Computed values

crystal	symmetry	functional	spectral extent of optical hyperbolicity [eV]	absorptive part ε2 of the interband dielectric function averaged from 800 to 2500 nm
YMg₂Zn₉	R3̄m	r²SCAN	0.00	49
ZrRuRhPt	Pmmm	r²SCAN	0.00	39
MoCoP₂	P6₃/mmc	r²SCAN	0.00	17
Pt₂AuIn₄	R3̄m	r²SCAN	0.00	34
Sc₅ZrIr₄	P4/mmm	r²SCAN	0.00	57
CoNi₂B	Cmcm	r²SCAN	0.00	42
Y₅NiRu₄	P4/mmm	r²SCAN	0.00	24
CuInSn₂	R3m	r²SCAN	0.00	68
Ba₂IrGa	R3m	r2SCAN+rVV10	0.00	22
BaNi2SbAs	P4/nmm	r²SCAN	0.00	24
LaCu₃Ga₂	Cmmm	r²SCAN	0.00	29
LaMg₈Ir₄	I4/mmm	r²SCAN	0.00	37
La₅RuIn₂	Pbam	r²SCAN	0.00	36
SrNiGe	Pnma	r²SCAN	0.00	33
La3NiIn11	P4/mmm	r²SCAN	0.00	47
LaMg₃Ag₂	P6/mmm	r²SCAN	0.00	49